{"formula": "amorphous 2:1:1 indium-gallium-zinc oxide", "case": "Zn atom (bonded to 4 O; 3.72 Å from the defect) at interstitial H (charge -1; as a hydroxyl; nearest metals Ga at 2.3 Å, Ga at 2.4 Å, Zn at 2.6 Å, Zn at 2.6 Å and Zn at 2.6 Å)", "xc": "r2SCAN", "remark": "such values missed their lab check; a learned potential made the glass; it may ionize in a larger cell; metals trap two of the electrons, and in HSE06 such forms are almost never as stable as charge +1", "quadrupole coupling C_Q of ⁶⁷Zn [MHz]": -9.9, "field-gradient asymmetry η": 0.41}
{"formula": "amorphous In-Ga-Zn oxide (In:Ga:Zn = 3:1:1)", "case": "Zn atom (bonded to 4 O; 2.98 Å from the defect) at an O vacancy holding one H (charge -1; as H on metal; the missing O was bonded to 2 In and 1 Zn; nearest metals In at 1.6 Å, In at 2.1 Å, In at 2.2 Å, Zn at 2.6 Å and Zn at 3.1 Å)", "xc": "HSE06 on r2SCAN geometries", "remark": "such values missed their lab check; a learned potential made the glass; it may ionize in a larger cell; metals trap two of the electrons, and in HSE06 such forms are almost never as stable as charge +1", "quadrupole coupling C_Q of ⁶⁷Zn [MHz]": 21.3}
{"formula": "amorphous In-Zn oxide (In:Zn = 1:1)", "case": "Zn atom (bonded to 4 O; 3.17 Å from the defect) at interstitial H (charge +1; as a hydroxyl; nearest metals Zn at 2.5 Å, Zn at 2.5 Å, In at 2.8 Å, In at 2.9 Å and In at 3.1 Å)", "xc": "r2SCAN", "remark": "such values missed their lab check; a learned potential made the glass", "quadrupole coupling C_Q of ⁶⁷Zn [MHz]": 21.4, "field-gradient asymmetry η": 0.50}
{"formula": "amorphous In-Zn oxide (In:Zn = 1:5)", "case": "Zn atom (bonded to 4 O; 3.28 Å from the defect) at an O vacancy holding two H (charge 0; as two H on metals; the missing O was bonded to 1 In and 3 Zn; nearest metals Zn at 2.0 Å, Zn at 2.1 Å, In at 2.4 Å, Zn at 2.6 Å and Zn at 2.6 Å)", "xc": "HSE06 on r2SCAN geometries", "remark": "such values missed their lab check; a learned potential made the glass", "quadrupole coupling C_Q of ⁶⁷Zn [MHz]": -16.5}
{"formula": "a-InGaZnO4", "case": "Zn atom (neighbours O at 2.09, 2.11, 2.11 and 2.28 Å; H at 1.61 Å; nearest metal Zn at 2.75 Å; 1.61 Å from the defect) at interstitial H (charge -1; as H on metal; nearest metals Zn at 1.6 Å, Zn at 1.8 Å, In at 2.7 Å, In at 2.7 Å and Zn at 3.2 Å)", "xc": "LAK on r2SCAN geometries", "remark": "such values missed their lab check; a learned potential made the glass; usually not the lowest form at this charge; includes a lasting rearrangement of the glass", "quadrupole coupling C_Q of ⁶⁷Zn [MHz]": -12.9, "field-gradient asymmetry η": 0.60}
{"formula": "amorphous In-Ga-Zn oxide (In:Ga:Zn = 5:1:6)", "case": "Zn atom (bonded to 5 O; 3.56 Å from the defect) at interstitial H (charge +1; as a hydroxyl; nearest metals In at 2.5 Å, In at 2.7 Å, In at 2.7 Å, Zn at 2.8 Å and Zn at 3.0 Å)", "xc": "LAK on r2SCAN geometries", "remark": "such values missed their lab check; a learned potential made the glass", "quadrupole coupling C_Q of ⁶⁷Zn [MHz]": 14.7}
{"formula": "amorphous 1:1:2 indium-gallium-zinc oxide", "case": "Zn atom (bonded to 4 O at 1.91 to 1.99 Å), defect-free, melt-quenched sample 1", "xc": "HSE06 on r2SCAN geometries", "remark": "such values missed their lab check; a learned potential made the glass", "quadrupole coupling C_Q of ⁶⁷Zn [MHz]": 23.5}
{"formula": "amorphous 5:1:3 indium-gallium-zinc oxide", "case": "Zn atom (bonded to 5 O; 3.97 Å from the defect) at an O vacancy (charge +2; the missing O was bonded to 1 Ga and 2 Zn; nearest metals Zn at 2.4 Å, Zn at 2.5 Å, Ga at 2.7 Å, In at 2.9 Å and Ga at 3.4 Å)", "xc": "LAK on r2SCAN geometries", "remark": "such values missed their lab check; a learned potential made the glass", "quadrupole coupling C_Q of ⁶⁷Zn [MHz]": 20.9}